| formula | space group | method | remark | ΔE<sub>mix</sub> vs. P-6m2 Be<sub>3</sub>La<sub>2</sub>As<sub>4</sub> and P-6m2 Be<sub>3</sub>Y<sub>2</sub>As<sub>4</sub> [meV/atom] |
|---|---|---|---|---|
| Be3LaYAs4 | P-6m2 | MACE-MPA-0 (machine-learned potential) | doubtful: the cell and its end members may not have kept one structure | 4.324 |